* rhombohedral AlLaO₃, complex formed by a N atom occupying an O lattice site and interstitial H: HSE06 (remark: the host may rearrange around N_O–H_i(+2)) metastable (3+/2+) charge transition level above the VBM 0.85 eV, metastable (3+/2+) charge transition level below the CBM 4.62 eV, metastable (2+/+) charge transition level above the VBM 1.13 eV, metastable (2+/+) charge transition level below the CBM 4.33 eV
* monoclinic HfO₂ (space group P2₁/c), complex formed by a Ba atom occupying a Hf lattice site and a C atom occupying an O lattice site: r2SCAN metastable (3+/2+) charge transition level above the VBM 0.83 eV, metastable (+/0) charge transition level above the VBM 2.71 eV, metastable (3−/4−) charge transition level above the VBM 3.40 eV